Crystal; System; Functional; Remark; ΔEv (HfS2 edge minus polar-layer edge) [eV]; Valence-band maximum (VBM) energy of HfS2 aligned to the vacuum beneath the polar layer [eV]; E_CBM(HfS2) − E_CBM(polar layer) [eV]; HfS2 CBM referenced to the vacuum level on the polar-layer side [eV]
vertical stack of monolayer HfS2 (top) and polar monolayer CuGaP2Se6 (bottom); √3×√3 supercell stacked on 1×1 with a 30° rotation, lattice mismatch taken up by the polar layer, whose dipole points towards the HfS2 on its side with Cu; rev-vdW-DF2; not checked against measurements; -0.953; -6.690; -0.680; -5.499